Calculated properties

Crystal; Case; Theory; Remark; Initial-state contribution to the O 1s binding energy shift from the average over O atoms in the defect-free film [eV]; Initial-state contribution to the O 1s binding energy shift, referenced to the same atom with no defect present [eV]
reduced-density amorphous InGaZnO4 (ρ = 5.53 g cm⁻³); "O atom (bonded to 2 Ga and 1 Zn; 3.17 Å from the defect) (the higher in shift of 2 such) at an O vacancy (charge +2; the missing O was bonded to 1 In and 2 Ga; nearest metals In at 2.3 Å, Ga at 2.5 Å, Zn at 2.9 Å, Ga at 3.1 Å and Ga at 3.5 Å)"; DFT (r2SCAN); "not checked against measurements; a learned potential made the glass; without the cell's charged background, about 0.2 eV higher per unit of positive charge; with the core hole its sign may differ"; 0.44; 0.14